Computed values

| crystal | space group | system | theory | remark | energy of the highest saddle above the substitutional guest [eV] |
|---|---|---|---|---|---|
| W | Pm-3n | Ag migration by the interstitial mechanism | optB86b-vdW on r²SCAN geometries | the same calculation in r2SCAN missed its lab check | 7.54 |
| hexagonal titanium | P6_3/mmc | Ir(i) migration | RPBE on r²SCAN geometries | the same calculation in r2SCAN missed its lab check | 1.80 |